Computed values

the reaction Co(CH2CHCH2)(CO)3* → Co(CH2CHCH2)(CO)2* + CO* on Si-terminated CoSi2(111) precovered with 5.4 CH3 per nm², 1.49 nm² cell by harmonic transition-state theory on rev-vdW-DF2 (remark: this method missed its lab check on clean surfaces' barriers; the surface itself rearranges; only an estimate, as no saddle converged; may be too fast, as any rise to the separated fragments isn't counted) → log10 of the forward rate coefficient in s⁻¹ at 200 °C 2.1, log10 of the forward rate coefficient in s⁻¹ at 300 °C 4.0, log10 of the forward rate coefficient in s⁻¹ at 400 °C 5.4
gallium zinc oxide (amorphous, 1 Ga per 2 Zn), Zn atom (bonded to 4 O; 3.63 Å from the defect) at interstitial H (charge -1; as H on metal; nearest metals Zn at 1.7 Å, Zn at 1.8 Å, Zn at 1.9 Å, Zn at 2.6 Å and Zn at 3.3 Å) by DFT-r2SCAN (remark: not checked against measurements; a learned potential made the glass; usually not the lowest form at this charge; without the cell's charged background, about 0.2 eV higher per unit of positive charge; with the core hole its sign may differ) → initial-state Zn 1s core-level shift (CLS) from the mean Zn binding energy in the defect-free film -0.19 eV, Zn 1s binding energy shift without final-state effects, relative to the same atom in the absence of the defect 0.01 eV
amorphous In-Ga-Zn oxide (In:Ga:Zn = 2:3:1), Ga atom (bonded to 4 O at 1.79 to 1.99 Å), defect-free, quenched sample 6 by LAK on r2SCAN geometries (remark: such values missed their lab check; a learned potential made the glass; the sign means little, as η is near 1) → ⁷¹Ga C_Q -19.4 MHz
bare Mo(110) surface, band of the in-plane vibration of H bonded to three Mo (mixed with the up-and-down vibration of H bonded to three Mo; 2 modes per cell) at the reacting site after the step NH2* → NH* + H* (earlier: NH2 is adsorbed alone), 1.1 nm² surface cell by r2SCAN+rVV10 (remark: not checked against measurements; the product may have lower forms) → per-cell infrared absorption intensity for light polarized normal to the surface 0.2 km/mol
Ti3SiC2 (space group P6_3/mmc), Cr diffusion by exchange with a vacancy, substituting for Si, as a complex with a vacant Si site by RPBE on r2SCAN geometries → μ(Cr) in the lowest-energy state 2.48 μ_B
HfAl3 (space group I4/mmm), tetragonal D0_22, Hf excess of 0.2 at.% by r2SCAN + transition-state theory with r2SCAN vibrations (remark: this method missed its lab check on diffusion in compounds; a lower path may exist) → Ea of the formula-unit net-transport diffusivity (not tracer) at 300 °C, ∥ c 3.37 eV, log10 of the mass-transport (not tracer) diffusion coefficient of whole formula units in cm²/s at 100 °C along the c axis -47.8, log10 of the mass-transport (not tracer) diffusion coefficient of whole formula units in cm²/s at 300 °C along the c axis -32.0, log10 of the mass-transport (not tracer) diffusion coefficient of whole formula units in cm²/s at 400 °C along the c axis -27.6, c-axis Arrhenius prefactor of the net-transport diffusivity of formula units, non-tracer 0.005 cm²/s, c-axis activation volume for net diffusive transport of whole formula units (not tracer diffusion) 0.78 atomic volumes
bare Pt(111), ordered monolayer of the alcohol C10H5F17O (R-OH → RO* + ½ H2, R = 1H,1H,2H,2H-perfluorodecyl), 2.5 molecules per nm², 1 per cell by rev-vdW-DF2 (remark: this kind of calculation missed its lab check; such changes were mostly too negative) → WF shift vs. uncoated substrate 0.14 eV
GaN(0001) with 0.75 ML Cl (relative to top-layer Ga), etch step *GaCl + *N + HF(g) + HF(g) → *GaCl-F + *N-H + HF(g), where F is shared with Ga and Ga (HF splitting its H-F bond over GaCl and N, with a second HF as the proton's relay), one N at the site coordinated before the step to Ga at 1.93, 1.94, 1.95 and 1.98 Å, 1.05 nm² simulation cell by r2SCAN+rVV10 (remark: not checked against measurements; a higher saddle may lie on the way; other bonds change too; the polar slab has an unscreened field; the product isn't quite the equation's; the saddle covers only a later part of the step; the saddle covers only part of the step) → reverse activation energy from an intermediate 0.78 eV
β-Si3N4 (space group P63/m), P on Si's site next to a vacancy of N, on the N site with 3 Si neighbours at a mean 1.74 Å, net spin 0 μB at charge -2 and 1 μB at charge -3 by HISS (remark: a lower electronic state was found; it has rearranged away from the named sites; other motions may carry the capture; such barriers missed their lab check, and real ones can be far lower) → Marcus barrier height for hole trapping at the defect with charge -3 1.19 eV
Ir(111) + 5.2 O/nm² (adsorbed on the bare surface), removal of one surface atom as Ir(g), 0.76 nm² supercell by rev-vdW-DF2//r2SCAN+rVV10 (remark: not checked against measurements; an upper bound) → removal energy of the most easily removed site found, with surface species providing any ligands 8.63 eV
baddeleyite (ZrO2), complex formed by a F atom occupying an O lattice site and a N atom occupying an O lattice site (F_O–N_O), charge +1, spin 1/2, on the O site with 3 Zr at a mean 2.09 Å and the O site with 3 Zr at a mean 2.09 Å, about C1 symmetry, nucleus: O with 3 Zr at 2.04 to 2.18 Å, 2.73 Å from the atom with the most spin by PBEsol on HSE06 geometries (remark: this charge is never the stable one; the sign means little, as η is near 1) → ¹⁷O CQ -0.84 MHz
amorphous InGaZnO4 (quenching rate = 3 K/ps) containing one interstitial N2 molecule, averaged over sites neighbouring voids by HISS (remark: a learned potential made the glass; not checked against measurements; a lower hop is often missed; one hop doesn't show how mobile it is) → smallest site-to-site hopping barrier of N2 (one hop, charge 0) 1.76 eV
RuCl2(CO)3* → RuCl(CO)3* + Cl* on Ru(0001) precovered with 3.9 CH3/nm², supercell area of 1.02 nm² by harmonic transition-state theory on optB88-vdW//rev-vdW-DF2 (remark: the same calculation in rev-vdW-DF2 missed its lab check on clean surfaces' barriers; may be too fast, as any rise to the separated fragments isn't counted) → log10 of the probability of reaction per impinging gas molecule at 300 °C, provided the layer does not block it 0.0
2H-MoS2 (space group P63/mmc), Re on Mo's site next to interstitial H, 2H polytype, at the measured lattice, charge 0 by DFT-r2SCAN → net Bader charge of one sulfur atom located 0.7 Å from the centre of the defect -0.36 e, mean Bader charge on 2 Mo atoms at 2.3 Å from the defect centre 1.23 e, net Bader charge of one sulfur atom located 2.8 Å from the centre of the defect -0.60 e, mean Bader charge on 2 S atoms at 2.9 Å from the defect centre -0.58 e, mean Bader charge on 2 S atoms at 3.5 Å from the defect centre -0.62 e, mean Bader charge on 2 S atoms at 4.0 Å from the defect centre -0.63 e
Sn at the Σ3 (112)[1-10] symmetric tilt grain boundary in bcc W, one solute atom per 0.74 nm² by DFT-r2SCAN (remark: only its sign was checked against measurements) → solute-induced change in the work of separation per solute atom in the Rice-Wang model, lowest-energy site on either fracture surface (negative = embrittling) -3.10 eV, areal change in separation energy caused by the solute, for the most favorable site on either fracture surface -0.67 J m⁻²
the gas-phase abstraction Ni(dmap)2 + OH → Ni(CH3N(CH2)CH2CH(CH3)O)(dmap) + H2O, dmap: 1-dimethylamino-2-propoxide by ωB97M-V//ωB97X-D3(BJ) (ωB97X-V for some structures) → Eckart transmission coefficient for the highest-energy transition state at 100 °C 1, Eckart transmission coefficient for the highest-energy transition state at 200 °C 1, Eckart transmission coefficient for the highest-energy transition state at 300 °C 1, Eckart transmission coefficient for the highest-energy transition state at 400 °C 1
reaction Rh(cod)(Cp)* → Rh(cyclo[CCHCHCHCH])(cod)* + H* on Rh(111) precovered with 7.6 CO per nm², 1.57 nm² cell, cod: 1,5-cyclooctadiene by RPBE//rev-vdW-DF2 → coverage-induced shift of the transition-state energy from its clean-surface value, both relative to the gas phase 0.19 eV
the reaction SiCl2N(CH3)2* → SiClN(CH3)2* + Cl* on Si-terminated HfSi(210) (axes b < c < a) by rev-vdW-DF2 (remark: not checked against measurements) → ΔEr (each adsorbed species calculated separately) -0.37 eV
clean rutile SnO2 (110) surface, ordered monolayer of the carboxylic acid C7H6O2 (R-COOH → RCOO* + H*, R = phenyl, H* on a surface anion), 4.66 × 10¹⁴ molecules/cm², 2 per cell by r2SCAN+rVV10 on rev-vdW-DF2 geometries (remark: this kind of calculation missed its lab check; sensitive to the slab's thickness; such changes were mostly too negative) → coating-induced vacuum level shift without band bending -1.99 eV
AlN (space group P6_3mc), substitutional Ca on the Al site at a pure-screw threading dislocation (b = c), Burgers vector b = [0001], ξ ∥ [0001], most stable core structure found, defect spacing of 10.0 Å along the dislocation line by dielectric-dependent r2SCAN hybrid on r2SCAN geometries (remark: the same calculation in r2SCAN missed its lab check in Si) → Eb to the dislocation (q = -1, Eb > 0 attractive) 4.36 eV
HfF4 (100) surface, ligand transfer F* + Ti(NMe2)4 → NMe2* + TiF(NMe2)3, which hands NMe2 to a top Hf atom (originally bonded to 6 F), 1.52 nm² supercell by rev-vdW-DF2//r2SCAN+rVV10 (remark: r2SCAN+rVV10 missed its lab check on barriers; a higher saddle may lie on the way; a lower path may exist) → intrinsic activation energy (relative to the adsorbed reactant) 0.17 eV, transition-state energy relative to the separated reactants -1.38 eV, reverse reaction barrier with the products still adsorbed 0.16 eV
reaction Al(N(CH3)2)(iPr-amd)* → Al(N(CH3)2)* + iPr-amd* on Al/Cu-terminated η2-CuAl(001) (axes b < c < a), iPr-amd: N,N'-diisopropylacetamidinate by rev-vdW-DF2 (remark: the barrier may be too low, as DFT didn't follow the whole path; DFT didn't follow the whole path) → stretched Al-N bond length in the TS geometry (bond breaking) 2.76 Å, magnitude of the TS imaginary frequency with the slab atoms held fixed 32 1/cm, net adsorbate charge at the transition state from Bader analysis -1.33 e, ZPE difference between transition state and initial state -0.04 eV
V_O near the interface of m-ZrO2 (001) over amorphous SiO2, distance to interface 2 = 6.2 Å, in a-SiO2, Si coordination number 2 by HISS (remark: one site in one model; shallow levels aren't counted; includes a wider rearrangement of the stack) → lowest-energy charge state with the Fermi level at the valence-band maximum of monoclinic ZrO2 2 e, thermodynamically stable charge q with EF at EC of monoclinic ZrO2 0.00 e
NbAs (space group I4_1md), free-standing (112) nanofilm (thickness 0.68 nm), thickness: 6 atomic layers, non-equivalent faces, top termination: Nb, top-side adsorbate: H (ordered, 3.2 atoms/nm²), T = 300 K, J ∥ [1-10] by PBEsol on rescaled r2SCAN geometries (remark: not checked against measurements; functionals differ widely on its moments) → ballistic conductance per unit width at E − EF = -0.2 eV 1.67 G₀/nm, ballistic conductance per unit width at E − EF = -0.1 eV 2.60 G₀/nm, ballistic conductance per unit width at E − EF = +0.1 eV 3.54 G₀/nm, ballistic conductance per unit width at E − EF = +0.2 eV 2.69 G₀/nm